Calculated properties

| crystal | symmetry | functional | result |
|---|---|---|---|
| cubic MgIr$_{2}$Ga | Fm$\bar{3}$m | DFT (r2SCAN) | D(E$_{F}$) with spin-orbit interaction 0.28 per eV per atom |
| orthorhombic Ba$_{2}$BiAs | Cmcm | r²SCAN+rVV10 | D(E$_{F}$) with spin-orbit interaction 0.08 per eV per atom |
| monoclinic Sr$_{2}$AuIn | P2$_{1}$/m | DFT (r2SCAN) | D(E$_{F}$) with spin-orbit interaction 0.74 per eV per atom |
| tetragonal Zr$_{4}$TaFe$_{5}$ | P4/mmm | DFT (r2SCAN) | D(E$_{F}$) with spin-orbit interaction 0.47 per eV per atom; cohesive energy with SOC 5.32 eV atom⁻¹ |